{"compound": "FeW4(N2)2(N3)22Br", "space_group": "P1", "method": "r2SCAN+rVV10", "largest atomic moment [μB]": 3.10, "magnetisation [T]": 0.00, "lead of parallel spins over the best other order [meV per magnetic atom]": -23}
{"compound": "VFeRuAl", "space_group": "P4/nmm", "method": "r2SCAN", "remark": "the magnetic order is undecided", "largest atomic moment [μB]": 2.64, "magnetisation [T]": 0.00, "size of the spin polarisation at Fermi level [%]": 0.00, "lead of parallel spins over the best other order [meV per magnetic atom]": -1}
{"compound": "VSiO4", "space_group": "Cmcm", "method": "r2SCAN+U", "largest atomic moment [μB]": 0.81, "magnetisation [T]": 0.00, "lead of parallel spins over the best other order [meV per magnetic atom]": -1}
{"compound": "BaRu2O6", "space_group": "P-31m", "method": "r2SCAN", "largest atomic moment [μB]": 1.38, "magnetisation [T]": 0.00, "lead of parallel spins over the best other order [meV per magnetic atom]": -254}
{"compound": "SnNiF6", "space_group": "R-3", "method": "r2SCAN", "largest atomic moment [μB]": 1.73, "magnetisation [T]": 0.00, "lead of parallel spins over the best other order [meV per magnetic atom]": -2}
{"compound": "AlCr2B2 MAB phase", "method": "r2SCAN", "largest atomic moment [μB]": 0.76, "magnetisation [T]": 0.00, "size of the spin polarisation at Fermi level [%]": 0.00, "lead of parallel spins over the best other order [meV per magnetic atom]": -5}
{"compound": "VCr3AlLiO8", "space_group": "R3m", "method": "r2SCAN+U", "remark": "the magnetic order is undecided", "largest atomic moment [μB]": 2.37, "magnetisation [T]": 0.00, "lead of parallel spins over the best other order [meV per magnetic atom]": -56}
{"compound": "GeMoO4", "space_group": "P2/c", "method": "r2SCAN+U", "largest atomic moment [μB]": 1.08, "magnetisation [T]": 0.00, "lead of parallel spins over the best other order [meV per magnetic atom]": -119}